Formula, Symmetry, Theory, Remark, Result
Bi3K4Pb3Se10, C2/m, r2SCAN+rVV10, the magnetic order is undecided, largest local moment 0.09 μB; magnetization 0.02 T; modulus of the electron spin polarization P(EF) 30 %; energy of the lowest non-ferromagnetic order relative to the ferromagnetic state 0.6 meV per magnetic atom
CeGe2Ir2, P4/nmm, LDA, the magnetic order is undecided, largest local moment 0.35 μB; magnetization 0.00 T; modulus of the electron spin polarization P(EF) 0.0 %; energy of the lowest non-ferromagnetic order relative to the ferromagnetic state -2 meV per magnetic atom
Cs3Co4Se4Cl2, I4/mmm, r2SCAN+rVV10, the magnetic order is undecided, largest local moment 2.16 μB; magnetization 0.00 T; modulus of the electron spin polarization P(EF) 0.0 %; energy of the lowest non-ferromagnetic order relative to the ferromagnetic state -4 meV per magnetic atom
Co3Nb2Si Laves phase, -, r2SCAN, the magnetic order is undecided, largest local moment 0.59 μB; magnetization 0.00 T; modulus of the electron spin polarization P(EF) 0.0 %; energy of the lowest non-ferromagnetic order relative to the ferromagnetic state -3 meV per magnetic atom
La5Pb3Br, P63/mcm, PBE, -, largest local moment 0.23 μB; magnetization 0.06 T; modulus of the electron spin polarization P(EF) 22 %; energy of the lowest non-ferromagnetic order relative to the ferromagnetic state 5 meV per magnetic atom
RbCrH4, P4/mmm, r2SCAN, -, largest local moment 2.19 μB; magnetization 0.00 T; energy of the lowest non-ferromagnetic order relative to the ferromagnetic state -111 meV per magnetic atom
IrNaO4Rb, C2/c, r2SCAN+rVV10, -, largest local moment 0.89 μB; magnetization 0.00 T; energy of the lowest non-ferromagnetic order relative to the ferromagnetic state -181 meV per magnetic atom
Cr2O6Tc, P4_2/mnm, r2SCAN+U, -, largest local moment 2.31 μB; magnetization 0.90 T; modulus of the electron spin polarization P(EF) 100 %; energy of the lowest non-ferromagnetic order relative to the ferromagnetic state 16 meV per magnetic atom
CuMn3O8Zn2, C2/m, r2SCAN, -, largest local moment 3.20 μB; magnetization 0.32 T; energy of the lowest non-ferromagnetic order relative to the ferromagnetic state -8.8 meV per magnetic atom
Ag3O12Ta4, Im-3, r2SCAN, -, largest local moment 0.18 μB; magnetization 0.05 T; modulus of the electron spin polarization P(EF) 100 %; energy of the lowest non-ferromagnetic order relative to the ferromagnetic state 2 meV per magnetic atom
CoGe2Sc2, C2/m, r2SCAN, -, largest local moment 0.97 μB; magnetization 0.00 T; modulus of the electron spin polarization P(EF) 0.0 %; energy of the lowest non-ferromagnetic order relative to the ferromagnetic state -6.5 meV per magnetic atom
FeRu2V, Fm-3m, PBE, -, largest local moment 3.05 μB; magnetization 0.96 T; modulus of the electron spin polarization P(EF) 2 %; energy of the lowest non-ferromagnetic order relative to the ferromagnetic state 9.9 meV per magnetic atom
AsFeNiO5, P4_122, r2SCAN+U, -, largest local moment 4.01 μB; magnetization 0.00 T; energy of the lowest non-ferromagnetic order relative to the ferromagnetic state -50.4 meV per magnetic atom
Li2Mn3Te4, I-42m, HSE06, -, largest local moment 4.51 μB; magnetization 0.22 T; energy of the lowest non-ferromagnetic order relative to the ferromagnetic state -146 meV per magnetic atom
Sr2CoReO6, P21/c, r2SCAN, -, largest local moment 2.42 μB; magnetization 0.00 T; energy of the lowest non-ferromagnetic order relative to the ferromagnetic state -43 meV per magnetic atom
BCoFe, Fmmm, r2SCAN, -, largest local moment 2.40 μB; modulus of the electron spin polarization P(EF) 59 %; energy of the lowest non-ferromagnetic order relative to the ferromagnetic state 102 meV per magnetic atom